DFT results

Q: What does optPBE-vdW give for a nanosheet of Hf2Ti2Se5Te3 (space group Pm) (3-layer stack)?
A: The vacuum work function is 5.2 eV.

Task: estimate the rVV10 result for P on the Se site (PSe) (site 7 of 7) in Pt3ZrTeSe7 (space group P3m1) (1 out of 21).
Answer: substitution energy 0.1 eV

Task: estimate the r2SCAN+SOC result for a (100)-oriented AgPSe surface (space group Pnma) (film 18.4 angstroms in thickness).
Answer: vacuum work function 4.6 eV

Task: estimate the DFT-PBEsol result for Sb on the S site (SbS) (site 2 of 3) in a sheet of ordered SnS1.5Te0.5 (1 out of 18).
Answer: theoretical HOMO-LUMO gap 0.000 eV

Q: What does r2SCAN+rVV10+SOC give for the (100) surface of CaPd2GaGe (space group P4/nmm) (6.2 Å film)?
A: The vacuum work function is 4.0 eV.

Q: What does DFT-HSE06 give for ordered LaIn0.5Ga0.5 (space group Fm-3m)?
A: The D(E) averaged from about 0.2 eV below to about 0.2 eV above EF is 0.356 states/eV per atom and the mean Fermi velocity ⟨vF⟩ is 5.151 10⁵ m/s.

Q: What does DFT-r2SCAN give for vanadium on the Ta site (next to 8 Mo and 6 Ta) in Ta3Mo5 (space group I4mm) (1 out of 12)?
A: The D(E) averaged from about 0.4 eV below to about 0.4 eV above EF is 0.516 states/eV per atom.

Task: estimate the SevenNet-l3i5 (machine-learned potential) result for Sn4Ge4TeSSe6 (space group Pm).
Answer: Voigt–Reuss–Hill shear modulus 12.27 GPa, E_VRH 32.52 GPa, highest Γ-point phonon frequency of the simulation cell 210.6 cm-1, ν_VRH 0.325, polycrystalline longitudinal sound velocity 2.942 km/s and isotropic aggregate VS 1.497 km/s